When the intermediate in the aqueous cleavage of the Ti-N bond of Ti(OH)3-NH2 (a cluster model of the oxidised surface of a nitride of Ti) by HO2⁻ (keeping its O-O bond) (3 further explicit waters, etchant at 1 mol/L, a path on which the metal first binds the new group; at this point: with the bond whole and a new group other than water on the metal) is calculated with B3LYP-D4/C-PCM, the Ti–N distance to the leaving group is 2.236 Å. We ran PBE0-D3(BJ) on gaseous Ti(NH2)4 and found that its distance from the central Ti to the ligand N atom is 1.893 Å, its q_IAO of the central Ti is 1.43 e and its atoms-in-molecules (AIM) charge of the central Ti atom is 2.20 e.